DFT results

r2SCAN meta-GGA gives the O2 interstitial in amorphous InGaZnO4 with a low mass density of 5.53 g cm⁻³ (charge -1, as a superoxide ion, with O bonded to no metal, and O bonded to Zn at 2.08 Å, In at 2.25 Å) (remark: a learned potential made the glass) a d_O–O of 1.326 angstrom, a highest defect-mode frequency in the harmonic, fixed-host approximation of 1160 cm⁻¹ and an average Bader charge of those O atoms of -0.38 e.